First-principles data

HSE06+D3 run on HfSe₂S (P2₁/m) finished: formation energy = -1.30 eV/atom
r2SCAN+rVV10 run on Cu(NH2)2 (C2/m) finished: volume = 7.9 Å³/atom
r²SCAN run on GeAsPo3 (P21/m) finished: magnetic moment = 0.00 μB/atom
Boltzmann equation in r2SCAN run on MgBeO2 (I-42d), temperature: 300 finished: mean lattice thermal conductivity at 300 K by the Boltzmann equation in r2SCAN = 33.05 W/(m K), lattice thermal conductivity in r2SCAN at 300 K in the worst direction = 30.0 W/(m K), ratio of the best direction's lattice thermal conductivity to the worst's at 300 K by the Boltzmann equation in r2SCAN = 1.15, mean width of the phonons, as a share of their frequency, at 300 K by the Boltzmann equation in r2SCAN = 0.59 %, share of the lattice thermal conductivity that is tunnelling between modes at 300 K by the Boltzmann equation in r2SCAN = 1.39 %